Calculations on Mg4Se7O in R3, no. 146 with DFT (LDA) (remark: doubtful: it includes the strain energy of another functional's geometry) yield a ΔH_f of -0.96 eV/atom.
With DFT-HSE06, we obtain for AlInGa2N2As2 in Pm, no. 6 a ΔH_f of -0.32 eV/atom.
Calculations on In2O3 in R3m with RPA@r2SCAN yield a ΔH_f of -1.76 eV/atom. Experimentally, In2O3 (Ia-3) has a formation enthalpy of -931.6 kJ/mol, or -1.931 eV/atom (298 K).
With DFT-r2SCAN, we obtain for AgAsO3 in R-3, no. 148 a ΔH_f of -1.03 eV/atom.